Calculations on Zr₂Si (P31m) with DFT (PBEsol) yield an average DOS within approximately ±0.4 eV of the Fermi level of 0.835 states/eV per atom.

With r2SCAN-L, we obtain for a neutral Se vacancy in Hf6FeSe2 (P31m) (27-atom cell) an average DOS within approximately ±0.4 eV of the Fermi level of 0.793 states/eV per atom.

With DFT (PBEsol), we obtain for Sn_Pt in fluorite-type Al₂Pt (on 1 of 16 sublattice sites) an average DOS within approximately ±0.4 eV of the Fermi level of 0.365 states/eV per atom.

Calculations on Sc2S (P63mc) with hybrid DFT (HSE06) yield an average DOS within approximately ±0.4 eV of the Fermi level of 0.730 states/eV per atom.

Calculations on In substituting for Ga in Zr3Ru4Ga (R-3m) (1 in 4) with r2SCAN-L yield an average DOS within approximately ±0.4 eV of the Fermi level of 0.407 states/eV per atom.

Calculations on La_Ta in D022 Al₃Ta (on 1 of 9 sublattice sites) with WC yield an average DOS within approximately ±0.4 eV of the Fermi level of 0.238 states/eV per atom.

Calculations on Al₃PtSr (Fmm2) with r2SCAN+SOC yield an average DOS within approximately ±0.4 eV of the Fermi level of 0.434 states/eV per atom.

Calculations on Pb_In in InRh₂Mn (Fm3̄m) (on 1 of 8 sublattice sites) with DFT (r2SCAN) (remark: not the ground state) yield an average DOS within approximately ±0.4 eV of the Fermi level of 0.437 states/eV per atom, a near-EF spin polarization of 32.82 % and a largest on-site spin moment of 4.085 μB.

With DFT (PBEsol), we obtain for Zn₄PdIr₂ (I4/mmm) an average DOS within approximately ±0.4 eV of the Fermi level of 0.260 states/eV per atom.

Calculations on Bi₄U₃ (I4̄3d) with hybrid DFT (HSE06) yield an average DOS within approximately ±0.4 eV of the Fermi level of 0.657 states/eV per atom, a near-EF spin polarization of 24.29 % and a largest on-site spin moment of 2.632 μB. Experiment gives it an ordered moment of 2.31 μB (Th3P4 type, for U, U5-6 sites, net moment along [001]).

With DFT (PBEsol), we obtain for v_Ga⁰ (site 2 of 3) in SnGa₄Zn₃Ca₂ (P4̄m2) (30-atom supercell) an average DOS within approximately ±0.4 eV of the Fermi level of 0.300 states/eV per atom.

Calculations on v_Pt⁰ (site 1 of 2) in Pt₄TiS₁₀ (P3̄m1) (45-atom supercell) with rVV10 yield an average DOS within approximately ±0.4 eV of the Fermi level of 0.363 states/eV per atom.

With DFT (r2SCAN), we obtain for Sc₃As₂Te (C2/m) an average DOS within approximately ±0.4 eV of the Fermi level of 0.358 states/eV per atom, a shear modulus (VRH average) of 55.26 GPa, a VRH-averaged elastic modulus E of 135.4 GPa, a VRH Poisson's ratio of 0.225, an aggregate compressional wave velocity VP of 5.496 km s⁻¹ and a S-wave velocity of the polycrystalline material of 3.273 km s⁻¹.

Calculations on Si substituting for Al in PtZn2Al (P63/mmc) (1 in 8) with AM05 yield an average DOS within approximately ±0.4 eV of the Fermi level of 0.202 states/eV per atom.

With r2SCAN+SOC, we obtain for Ta₄SiC₂ (Cmcm) an average DOS within approximately ±0.4 eV of the Fermi level of 0.342 states/eV per atom.

With optB86b-vdW, we obtain for Va_V⁰ (site 2 of 2) in ordered Ta₁.₅Nb₀.₅VC₃ (P4mm) (48-atom supercell) an average DOS within approximately ±0.4 eV of the Fermi level of 0.384 states/eV per atom.

Calculations on Mn_Fe in IrFe₃Sc₂ (R3̄m) (on 1 of 12 sublattice sites) with hybrid DFT (HSE06) yield an average DOS within approximately ±0.4 eV of the Fermi level of 0.302 states/eV per atom, a near-EF spin polarization of -17.49 %, a net spin magnetic moment per cell of 27.28 μB and a largest on-site spin moment of 3.378 μB.

With DFT (PBEsol), we obtain for Mn_Ti in Al₂Nb₂Ti (P4/mbm) (on 1 of 6 sublattice sites) an average DOS within approximately ±0.4 eV of the Fermi level of 0.774 states/eV per atom, a near-EF spin polarization of 3.59 % and a largest on-site spin moment of 2.955 μB.

With DFT (PBEsol), we obtain for P_N (4-fold site) in Hf₄N₅ (I4/m) (on 1 of 20 sublattice sites) an average DOS within approximately ±0.4 eV of the Fermi level of 0.186 states/eV per atom.

Calculations on Fe₃Ru₆TiHf₂C₃ (C2/m) with DFT (r2SCAN) yield an average DOS within approximately ±0.4 eV of the Fermi level of 0.423 states/eV per atom and a ΔE_mix vs. P4/mmm HfRu₂FeC and P4/mmm TiRu₂FeC of 2.890 meV atom⁻¹.

Calculations on Y_Zr (next to 4 Co and 3 Ni) in Ni₃CoZr₄ (Pmm2) (on 1 of 16 sublattice sites) with hybrid DFT (HSE06) yield an average DOS within approximately ±0.4 eV of the Fermi level of 0.584 states/eV per atom.

Calculations on Sn substituting for Sb (5-fold site) in Sr2Rh4BiSb3 (C222) (1 in 9) with DFT (r2SCAN) yield an average DOS within approximately ±0.4 eV of the Fermi level of 0.636 states/eV per atom.

Calculations on As_Se (next to 3 Li, 2 Mn and 1 Sc) in MnScLi₂Se₄ (P2/m) (on 1 of 16 sublattice sites) with DFT (r2SCAN) yield an average DOS within approximately ±0.4 eV of the Fermi level of 0.203 states/eV per atom, a near-EF spin polarization of 85.54 %, a net spin magnetic moment per cell of 15 μB and a largest on-site spin moment of 4.043 μB.

With hybrid DFT (HSE06), we obtain for Hf substituting for Sc in ScGaAl (P-6m2) (1 in 12) an average DOS within approximately ±0.4 eV of the Fermi level of 0.292 states/eV per atom.